Simulation summary

* elementary step MoO2I2* + Al* → MoO2I* + AlI* on Mo(110): rev-vdW-DF2 dTS(Mo-I), breaking bond 4.50 angstrom, r(I···Al) of the newly forming bond in the transition structure 2.89 angstrom, magnitude of the TS imaginary frequency with the slab atoms held fixed 18 cm⁻¹, q_Bader(ads) at the TS -1.94 e, zero-point energy contribution to the forward activation barrier -0.02 eV
* reaction MoI2* + H* → MoI* + HI* on Si-terminated tetragonal MoSi2(112): rev-vdW-DF2 (remark: the saddle has no imaginary mode on a rigid slab) dTS(Mo-I), breaking bond 4.85 angstrom, r(I···H) of the newly forming bond in the transition structure 1.71 angstrom, q_Bader(ads) at the TS -0.12 e, zero-point energy contribution to the forward activation barrier -0.07 eV